Computed values

formula, space group, theory, result
double perovskite FeCoLa2O6, "P2_1/c, #14", r²SCAN+U, hole mass (along b) 0.79 m_e; hole mass (along a) 0.89 m_e; hole mass (normal to the ab plane) 2.6 m_e
Cu3Rb2Br8, "P-1, #2", r²SCAN+rVV10, hole mass (at 10° from a) 1.4 m_e; hole mass (at 3° from b) 7.2 m_e
Sn2Ba6P, "P2_1/c, #14", r²SCAN, hole mass (along c) 2.3 m_e; hole mass (along b) 2.8 m_e; hole mass (normal to the bc plane) 5.1 m_e
BiK3F7, "Cm, #8", r²SCAN, hole mass (at 16° from the normal to the bc plane) 14 m_e; hole mass (at 16° from c) 21 m_e; hole mass (along b) 26 m_e
CrGeOS, "P1, #1", r²SCAN, hole mass (at 15° from [10−1]) 0.71 m_e; hole mass (at 23° from [1−10]) 1.7 m_e; hole mass (at 18° from [111]) 8.9 m_e
MnCO5, "P1, #1", r²SCAN+U+rVV10, hole mass (at 7° from [1−10]) 1.1 m_e; hole mass (at 26° from [110]) 3.2 m_e
Tl2CrSnBr6, P-1, r²SCAN+U+rVV10, hole mass (at 25° from [11−1]) 0.87 m_e; hole mass (at 4° from b) 1.7 m_e; hole mass (at 17° from [1−11]) 21 m_e
CoNaCl4, "P-1, #2", r²SCAN+U, hole mass (at 24° from [10−1]) 5.2 m_e; hole mass (at 21° from [111]) 9.7 m_e; hole mass (at 6° from [1−11]) 18 m_e
Ca5Sb2P, "Pnma, #62", r²SCAN+rVV10, hole mass (along b) 1.2 m_e; hole mass (along c) 5.0 m_e; hole mass (along a) 44 m_e
NiPdI4, C2/m, r²SCAN+U+rVV10, hole mass (along b) 0.31 m_e; hole mass (along c) 9.5 m_e; hole mass (normal to the bc plane) 26 m_e
PdMnF6, "R-3, #148", r²SCAN+U, hole mass (in the ab plane) 7.7 m_e; hole mass (along c) 11 m_e
Fe2ZnBa2F14, "Pc, #7", r²SCAN+U, hole mass (at 3° from a) 12 m_e; hole mass (along b) 24 m_e; hole mass (at 3° from the normal to the ab plane) 45 m_e